Simulation summary

compound & space group & functional & remark & result \\
\hline
Ga$_2$Te$_2$S$_3$ & C2/m & PBEsol+D3 & doubtful: it relaxed to a cell whose proportions differ from the given one's by over 8% & hole mass (harmonic mean over directions) 0.187 m_e \\
Sr$_2$As$_2$O$_2$S$_3$ & C2/m & GGA-PBEsol & - & energy of formation -1.5 eV/atom \\